Calculated properties

According to RPBE at r2SCAN's lattice, the complex formed by a S-on-C substitution and N at an interstitial site in 4H-silicon carbide (4H structure, net charge -1, Cs-symmetric geometry) has a mean distance from N to 4 Si neighbours (for the defect's N) of 1.786 Å.